DFT results

the reaction Ru(C2H5)Cp(CO)2* → Ru(cyclo[CCHCHCHCH])(C2H5)(CO)2* + H* on Ru(10-15) precovered with 8.9 CO per nm² (1.69 nm² cell) was studied in r2SCAN+rVV10//rev-vdW-DF2 (remark: the same calculation in rev-vdW-DF2 missed its lab check on clean surfaces' barriers; the barrier may be far too high, as the path may not begin at the reactant's lowest pose), where its forward activation barrier from the adsorbed reactant equals 0.98 eV.

the reaction MoCp(CO)2(NO)* → MoCp(CO)(NO)* + CO* on Mo(321) precovered with 6.6 CO per nm² (1.67 nm² cell) was studied in r2SCAN+rVV10//rev-vdW-DF2 (remark: the same calculation in rev-vdW-DF2 missed its lab check on clean surfaces' barriers; the saddle has no imaginary mode on a rigid slab), where its forward activation barrier from the adsorbed reactant equals 0.47 eV, its Ea,app (from the gas-phase reactant) equals -5.04 eV and its transition-state destabilisation relative to the clean surface, both energies referenced to the gas (positive = less stable) equals 1.46 eV.

the splitting of CH2NH2* into CH2* and NH2* on the Mo5Si3(110) surface with silicon as the outermost layer was studied in r2SCAN+rVV10//rev-vdW-DF2 (remark: the same calculation in rev-vdW-DF2 missed its lab check), where its forward activation barrier from the adsorbed reactant equals 1.16 eV.

the reaction Hf(MeCp)(NH3)* → Hf(MeCp)* + NH3* on Hf/N-terminated HfN(100) was studied in RPBE//rev-vdW-DF2, where its forward activation barrier from the adsorbed reactant equals 0.49 eV.

the reaction HCOOH* → CHOH* + O* on Ir(211) precovered with 9.1 CO per nm² (1.09 nm² cell) was studied in r2SCAN+rVV10//rev-vdW-DF2 (remark: the same calculation in rev-vdW-DF2 missed its lab check on clean surfaces' barriers; the barrier may be too high, as the path starts above the reactants' lowest state), where its forward activation barrier from the adsorbed reactant equals 1.47 eV, its reverse activation energy relative to the separately adsorbed products equals 0.44 eV, its Ea,app (from the gas-phase reactant) equals 0.58 eV and its transition-state destabilisation relative to the clean surface, both energies referenced to the gas (positive = less stable) equals 1.25 eV.

dissociation of adsorbed AlH(CH3)2Cl into adsorbed AlH(CH3)Cl and CH3 on the (101) surface of θ-CuAl2, Al/Cu-terminated was studied in optB88-vdW//rev-vdW-DF2 (remark: the same calculation in rev-vdW-DF2 missed its lab check; a bond is so stretched that an adsorbate may be little more than its pieces; the barrier may be far too high, as the path may not begin at the reactant's lowest pose), where its forward activation barrier from the adsorbed reactant equals 0.75 eV.

Within optB88-vdW//rev-vdW-DF2, the reaction AlH(MeCp)* → Al(MeCp)* + H* on Al-terminated D023-ZrAl3(110) (remark: the same calculation in rev-vdW-DF2 missed its lab check) is found to have a forward activation barrier from the adsorbed reactant of 0.21 eV.

Within rev-vdW-DF2, the reaction Rh(C2H4)* → Rh* + C2H4* on Rh(100) (remark: this method missed its lab check; an earlier saddle may be higher) is found to have a forward activation barrier from the adsorbed reactant of 0.37 eV.

cyclo[CH(SiCl3)CHCHCHCH]* → cyclo[CH(SiCl2)CHCHCHCH]* + Cl* on the Mo/Si-terminated tetragonal MoSi2(110) surface was studied in RPBE//rev-vdW-DF2 (remark: the barrier may be far too high, as the path may not begin at the reactant's lowest pose; DFT didn't follow the whole path; the saddle is mainly another motion than the bond's breaking), where its forward activation barrier from the adsorbed reactant equals 1.09 eV and its Ea,app (from the gas-phase reactant) equals 0.79 eV.

Within RPBE//rev-vdW-DF2, the CH4* → CH3* + H* step on CoSi2(111) with Si termination and 5.4 CH3 per nm² preadsorbed (1.12 nm² cell) (remark: the surface itself rearranges) is found to have a forward activation barrier from the adsorbed reactant of 1.69 eV, an Ea,app (from the gas-phase reactant) of 1.78 eV and a transition-state destabilisation relative to the clean surface, both energies referenced to the gas (positive = less stable) of 0.16 eV.

Within RPBE//rev-vdW-DF2, SiH3N(CH3)2* dissociation into SiH2N(CH3)2* and H* on Si-terminated Mo3Si(110) with 14.8 preadsorbed F atoms per nm² (1.35 nm² cell) (remark: the surface itself rearranges; the layer rearranges into a lower form than its reference; an adsorbed state may be short-lived; it may split as it lands; counts from the reactant's rearranged layer; the top may be too high, as its layer is in a higher form than the reactant's; may include a further rebuilding of the surface; the saddle is mainly another motion than the bond's breaking; the reactant is unbound in this method, so this means little) is found to have a forward activation barrier from the adsorbed reactant of 1.17 eV.

Within RPBE//rev-vdW-DF2, iodine transfer from adsorbed SiIOCH3 to the Si-terminated HfSi(210) surface (b < c < a setting) to form adsorbed SiOCH3 is found to have a forward activation barrier from the adsorbed reactant of 0.08 eV.